First-principles data

Compound	Case	Functional	Remark	Result
(100) germanium with a 2×1 dimer reconstruction and every dimer atom singly Br-terminated	etch step (*Ge)2(*GeBr)GeBr + NH3(g) → (*Ge)2(*GeBr)Ge(NH2) + HBr(g) (NH3 replacing Br), 1.28 nm² cell	RPBE//r2SCAN+rVV10	not checked against measurements	adsorption energy before reaction (negative if bound) 0.66 eV; reaction energy (from the separated reactants to the separated products) 0.68 eV; reaction energy (from the separated reactants to the adsorbed products, before desorption) 0.75 eV; desorption energy of the gaseous product -0.07 eV
α-cristobalite SiO$_{2}$(101) terminated by 4.9 non-geminal single silanol groups per nm²	reaction O-Ge(OEt)3* + Sb(SiMe3)3 → O-Ge(OEt)2(Sb(SiMe3)2)* + SiMe3(OEt) (ligand swap with a co-reactant; following O-H* + Ge(OEt)4 → O-Ge(OEt)3* + EtOH; the grafted Ge is bonded to one O of the surface), 1.63 nm² cell	RPBE//r2SCAN+rVV10	not checked against measurements	adsorption energy before reaction (negative if bound) 0.81 eV; reaction energy (from the separated reactants to the separated products) -0.88 eV; reaction energy (from the separated reactants to the separated products, at the best site found) -0.85 eV; reaction energy (from the separated reactants to the adsorbed products, before desorption) -0.40 eV; desorption energy of the gaseous product -0.47 eV